Compound	Space group	Case	Theory	Remark	Result	experimental value
Na2SnMoO6	R-3	-	HSE	-	theoretical band gap 3.67 eV	-
Hf2V2GeSi	P4mm	-	optB88-vdW	doubtful: it includes the strain energy of another functional's geometry	heat of formation -0.62 eV per atom	-
Mn2Co2N	P4/mmm	+2% biaxial strain parallel to (110), zero out-of-plane strain	WC	-	density of states within about 0.2 eV of the Fermi energy 1.222 states/eV per atom; spin polarization near the Fermi level -18.59 %; maximum spin magnetic moment on a single atom 1.959 μ_B	-
famatinite Cu3SbS4	I-42m	-1% (001) biaxial strain	PET-OMAD-S (machine-learned potential)	-	strain-induced change in total energy 0.788 meV atom⁻¹; average in-plane stress (σxx + σyy)/2 (tensile > 0) -0.666 GPa	-
Ti2CoCu	P4/mmm	-	LDA	doubtful	maximum spin magnetic moment on a single atom 0.000 μ_B	-
FePt3	P4/mmm	+1.6% uniaxial strain along [001]	LDA	-	net magnetization 0.00 μB per atom	unstrained FePt3 (disordered, Fm-3m): saturation moment per atom 1 μB (disordered by plastic deformation, 24.9 at.% Fe)
zinc hexafluorostannate	Pm	-1% (100) biaxial strain	r2SCAN+D3(BJ)-ATM	-	electron effective mass m* 0.49 m_e	-
ScInSi2O7	C2	+1% biaxial strain in the (001) plane	LDA	-	theoretical minimum direct band gap 3.402 eV	-